Calculations on ZrNBr (R-3m) with r2SCAN+D4 yield a K_0 of 47 GPa.